Within rev-vdW-DF2 on r²SCAN+rVV10 geometries, one HF molecule in PSG with a 1:8 P:Si atomic ratio (modeled as Si32P4O74) (remark: not checked against measurements; the glass is a bond-switching model; in some cells a lower path may be missing) is found to have a median permeation barrier over 5 cells (highest point on the lowest-barrier path through the glass, relative to the free gas) of 0.03 eV and a median percolation barrier for diffusion through 5 glass cells, each measured from its deepest site of 0.69 eV.

the gas-phase dissociative electron attachment e⁻ + NiCp2 → NiCp + Cp⁻ was studied in r²SCAN-D4//ωB97X-D3(BJ) (remark: not checked against measurements), where its thermochemical threshold at 0 K equals 2.12 eV.

the gas-phase reaction MoO2Br2 + Si(NH2)4 → MoO(OSi(NH2)3)(NH2)Br2 (second reactant: a molecular model of an amino group; surface modeled: silicon nitride) was studied in ωB97X-V (remark: the new group bends back onto the metal, which a surface may not allow), where its separation in the product of the silicon and nitrogen atoms whose bond was cleaved equals 3.62 Å, its Mayer bond order of the broken Si-N bond in the product equals 0.00, its length of the newly formed Mo–N bond in the product equals 1.92 Å, its Mo–N Mayer bond order in the product (new bond) equals 1.27, its length of the newly formed Si–O bond in the product equals 1.66 Å and its Si–O Mayer bond order in the product (new bond) equals 1.05.

An O atom (bonded to 1 H at 0.97 Å and 2 Al at 1.83 to 1.91 Å; bonded to the added H; 2.6 Å into the amorphous Al2O3 from the interface) at an O vacancy with added 2 H (charge +2; 1.2 Å into the amorphous Al2O3 from the interface) in a stack of Al2O3 on InGaZn4O7 (both amorphous) was studied in PBEsol ΔSCF on HSE06 geometries (remark: atoms' shifts narrowly missed their lab check; one small model of the interface; includes a wider rearrangement of the stack), where its XPS binding-energy shift of O 1s from the same atom's defect-free value equals 2.22 eV, its O 1s chemical shift due to initial-state effects, relative to the same atom in the defect-free system equals 1.67 eV and its final-state contribution to the O 1s core-level shift relative to the same atom without the defect equals 0.55 eV.